First-principles data

Pb3Sn2SeTe4 in R3m, No. 160 by PBEsol (remark: without LO-TO splitting) => highest optical phonon frequency at Γ 135 cm⁻¹
C5N4 in R3c, No. 161, pressurized to 0.5 GPa by r2SCAN+D3(BJ) => lowest q = 0 optical phonon frequency ν_opt (minus sign if imaginary) 59.69 cm⁻¹